DFT results

[r²SCAN] ZnMn3C (space group #221): mass per unit volume = 6.43 g cm⁻³, atomisation energy per atom = 3.87 eV per atom, DOS(E_F) = 0.38 per eV per atom
[RPBE] Pt3Li4O8 (space group #166), compare: mixture: V_0 (RPBE) = 11.29 Å^3/atom, energy of formation E_f at the RPBE level = -1.025 eV per atom
[r2SCAN+rVV10] AgMgScS3 (space group Imm2): bulk elastic modulus = 82 GPa
[PBE] GaNb7Ti2 (space group #123): shear elastic modulus = 25 GPa, tensile modulus = 72 GPa
[HSE06] lithium gadolinium tungstate (space group #13): net spin moment = 0.0 μB/atom
[rev-vdW-DF2] AlSbO3 (space group #148): E_form = -2.3 eV per atom
[r²SCAN] germanium nitride (space group #215): E_form = 0.0 eV per atom; vs measured: Ge3N4 (phase not stated): formation enthalpy -15.1 kcal/mol (298 K)
[r²SCAN] Mg3BaSiN4 (space group #2): mean atomic volume = 13 Å^3/atom
[r²SCAN] KF3 (space group #141): mass per unit volume = 2.48 g cm⁻³, energy above the convex hull of competing phases = 157 meV atom⁻¹, atomisation energy per atom = 2.28 eV per atom
[r²SCAN] In2Au7Pt (space group #38), spin-paired calculation: mean atomic volume = 18 Å^3/atom
[PBE] cubic Laves phase Pd2Ca: net spin moment = 0.0 μB/atom
[PBE] Os4RuWTa2B2 (space group #127): mean atomic volume = 14 Å^3/atom
[r²SCAN] BaYCu2O5 (space group Cmcm): maximum local magnetic moment = 0.15 μB, μ_0M_s = 0.00 T, absolute DOS spin polarization at E_F = 0.0 %, energy gain of the FM state over the most stable alternative spin configuration = 1 meV per magnetic atom
[PBE] TiNiSb (space group F-43m): net spin moment = 0.0 μB/atom
[r2SCAN+rVV10] Sb3AsS6 (space group P-1): mass per unit volume = 4.12 g cm⁻³, energy above the convex hull of competing phases = 26 meV atom⁻¹, atomisation energy per atom = 3.25 eV per atom
[r2SCAN+rVV10] cesium dicyanamide (space group #44): calculated VBM–CBM gap = 4.6 eV